Simulation summary

r²SCAN+U gives Cu15Fe3Sc16AlTiO38N (Cm) a heat of formation of -2.61 eV/atom.
DFT (r2SCAN) gives Ce2YPaO8 (I-4m2) a volume per atom of 13.1 A^3/atom.
DFT (r2SCAN) predicts that WCuSi2 (#11) has a mass per unit volume of 8.79 g/cc, an energy relative to competing phases of 309 meV atom⁻¹, an atomisation energy per atom of 5.22 eV/atom and a DOS(EF) of 0.45 per eV per atom.
DFT (r2SCAN) predicts that Ba2Bi3 (#71) (no spin) has a heat of formation of -0.94 eV/atom.
r²SCAN+rVV10 gives Y8CoRhPd6Sb8 (#216) a volume per atom of 23.2 A^3/atom.
r²SCAN+rVV10 predicts that LaBiZnO4 (#19) (no spin) has a volume per atom of 15.2 A^3/atom.
DFT (r2SCAN) predicts that CsNa2YBi2 (#57) has a mass per unit volume of 4.81 g/cc, an energy relative to competing phases of 28 meV atom⁻¹ and an atomisation energy per atom of 2.64 eV/atom.
r²SCAN+U predicts that Ti3Ru2Ir3Si2O20 (#35) has an energy relative to competing phases of 67 meV atom⁻¹ and a DOS(EF) of 0.16 per eV per atom.